We ran HSE06 on r2SCAN geometries on a Zn atom (bonded to 4 O; 3.74 Å from the defect) at an O vacancy with one H 2.6 Å away (charge -1; as H on metal; the missing O was bonded to 2 In and 1 Zn; the metals nearest to the vacant site are In at 1.5 Å, In at 1.9 Å, Zn at 3.3 Å, Zn at 3.4 Å and Zn at 3.5 Å) in low-density a-InGaZnO₄ model with ρ = 5.53 g·cm⁻³ (remark: such values missed their lab check; a learned potential made the glass; the structure isn't a minimum in HSE06; metals trap two of the electrons, and in HSE06 such forms are almost never as stable as charge +1; the sign means little, as η is near 1) and found that its ⁶⁷Zn quadrupole coupling constant (C_Q) is -18.4 MHz.

When a 5-atom rhenium cluster supported on bare β-Mo₂N(001) (lowest form found, unreacted with the surface) is calculated with r2SCAN+rVV10 (remark: this method missed its lab check; rests on an intact structure that is metastable against reacting with the surface; the slab's magnetism may be an artefact), the E_b = [n E_adatom/slab − E_cluster/slab − (n − 1) E_slab]/n is 1.20 eV, the energy to remove one atom from the cluster as an isolated adatom is 2.37 eV, the per-atom energy with the bulk metal as zero is 1.64 eV, the binding energy per atom relative to free atoms (positive = bound) is 6.32 eV and the energy cost of dividing into two surface-bound clusters with 3 and 2 atoms is 3.34 eV.